First-principles data

With r²SCAN+rVV10 with the gap of HSE06, with independent particles, we obtain for AlHg2AgTe4 (I-42m, no. 121) an extinction coefficient k of the film at 248 nm of 1.74 and an index of refraction of the film at 248 nm of 2.61.

With r2SCAN meta-GGA, we obtain for the (201) surface of V3Ti2C4 (C2/m, no. 12) a work function φ of 3.5 eV.

With r2SCAN meta-GGA, we obtain for GaFe6 (R-3m, no. 166) a magnetic moment of 2.2 μB/atom.

With r²SCAN+rVV10, we obtain for LaGeBi (Cmcm, no. 63) a theoretical band gap of 0.0 eV.

With phonons at Γ and the response to a field (r²SCAN), we obtain for MgCu2SiTe4 (I-42m, no. 121) a static relative permittivity supplied to AMSET of 10.8 and an effective energy of the polar optical phonons of 31 meV.

With a fit to the RPA's screening (on r²SCAN's bands), we obtain for ScO2 (C2/m, no. 12) a range-separation parameter μ of 1.50 Å⁻¹.

With r2SCAN meta-GGA, we obtain for In2Te2S (Cc) a r2SCAN high-frequency relative permittivity of 7.18.

Calculations on Mn5CrO8 (C2/m) (temperature: 300, mass of: O, mass: 55.0) with Boltzmann equation in r²SCAN, with O's mass set to 55 yield a mean relative phonon linewidth at room temperature (BTE, r2SCAN, one element's mass changed) of 1.25 %, a coherence fraction κ_C/(κ_P + κ_C) at room temperature from r2SCAN BTE calculations with one element's mass modified of 4.58 %, a four-phonon scattering fraction for heat-carrying modes at room temperature from the Boltzmann transport equation with r2SCAN and an altered atomic mass for one element of 5.5 % and a phonon MFP at 50% κ_L accumulation at room temperature from the r2SCAN BTE with the atomic mass of one element modified of 37.1 nm.

With r2SCAN meta-GGA, we obtain for GaCdDy (P-62m, no. 189) (remark: 4f moments left out) a magnetic moment of 0.0 μB/atom.

Calculations on Sn2Ba3 (P43212, no. 96) with r²SCAN+rVV10 yield a largest eigenvalue of κ_lat (r2SCAN, phonon BTE, T = 300 K) of 0.85 W m⁻¹ K⁻¹.

Calculations on Ag2SiO3 (Cmc21, no. 36) with r2SCAN meta-GGA yield a r2SCAN high-frequency relative permittivity of 4.30.

With Boltzmann equation in r²SCAN, we obtain for BeZnO2 (I-42d, no. 122) an off-diagonal fraction κ_OD/κ_L at room temperature (BTE, r2SCAN) of 1.14 %, a ratio of maximum to minimum directional lattice thermal conductivity at room temperature from the Boltzmann transport equation with the r2SCAN functional of 1.20, a 300 K lattice thermal conductivity (LTC) in the lowest-κ direction from r2SCAN Boltzmann transport calculations of 23.48 W m⁻¹ K⁻¹, a mode-averaged phonon linewidth normalized by frequency at room temperature with the r2SCAN meta-GGA of 0.9 % and an avg. lattice thermal conductivity (LTC) at room temperature with the r2SCAN meta-GGA of 26.64 W m⁻¹ K⁻¹.

With r2SCAN meta-GGA, we obtain for In3RuY4 (P4/mmm, no. 123) (remark: the magnetic order is undecided) a magnetic moment of 0.0 μB/atom.

Calculations on ZnBeGe2As4 (I-4, no. 82) with r2SCAN meta-GGA yield a lattice thermal conductivity along the a axis at room temperature from the Boltzmann transport equation with r2SCAN of 28.92 W m⁻¹ K⁻¹, a lattice thermal conductivity along the b axis at room temperature (BTE, r2SCAN) of 28.92 W m⁻¹ K⁻¹, a κ_L,c(300 K) from DFT (r2SCAN) + phonon BTE of 25.16 W m⁻¹ K⁻¹, a thermal-conductivity-weighted median phonon mean free path at room temperature from r2SCAN BTE calculations of 289.8 nm, an average LTC at room temperature excluding isotope scattering, from r2SCAN Boltzmann transport calculations of 28.97 W m⁻¹ K⁻¹ and a 4ph scattering rate Γ_4ph normalised by the total rate for heat-carrying modes at room temperature (BTE with r2SCAN force constants) of 7.8 %.

With r²SCAN+rVV10, we obtain for Ga4ZnSb4Te (R3m, no. 160) a magnetic moment of 0.0 μB/atom.

Calculations on the (010) surface of Al3Au2La (C2/m, no. 12) with r2SCAN meta-GGA yield a surface energy of 1.3 J/m2.